Formula	Space group	Case	Theory	Result	measured
(321) quadruple perovskite BiMn7O12 surface	C2/m	-	r2SCAN meta-GGA	surface energy γ 1.14 J/m2	-
arcanite (dipotassium sulfate)	-	-	DFT (PBEsol)	enthalpy of formation -1.96 eV/atom	formation enthalpy -1434 kJ/mol (298 K)
carborundum	P-6m2	ion: Cu, by: interstitial, directions: 1	a learned potential (on structures that it relaxed and DFT didn't)	MLIP migration barrier of interstitial Cu along the lowest-energy path 1.00 eV	-
LiHgAl3Si3O12	P63	-	r2SCAN meta-GGA	average volume per atom 13.9 Å3/atom	-
B2AsP	P-4m2	interstitial H	r²SCAN+rVV10, against HSE06's band edges	trap depth of the deepest defect level, relative to the nearest band edge 0.67 eV; depth of the donor charge transition level from the CBM 1.13 eV; acceptor ionization energy 1.48 eV; formation energy of H_i⁺ at the VBM 2.34 eV	-
Lu-Ni compound LuNi3	P-4m2	-	r2SCAN meta-GGA	enthalpy of formation -0.36 eV/atom	-
CaCuF4	I4/mcm	-	r2SCAN meta-GGA	elastic shear modulus 39 GPa; Young's modulus of elasticity 101 GPa	-
Pd9Ti12Se8S16	R-3m	-	r2SCAN meta-GGA	average volume per atom 18.4 Å3/atom	-
Cd4ZnS5 (cadmium zinc sulfide)	P3m1	-	r²SCAN+rVV10	D_calc 4.70 g/cc; energy relative to competing phases 23 meV atom⁻¹; cohesive energy E_c 3.04 eV/atom	-
Zr3C2Bi2	P-3m1	-	r2SCAN meta-GGA	magnetic moment 0.00 μB/atom	-
MgHfN2	I41/amd	-	HSE06 hybrid DFT	magnetic moment 0.00 μB/atom	-
Cd16Ge15As32Te	P-4	-	HSEsol	theoretical energy gap 0.00 eV	-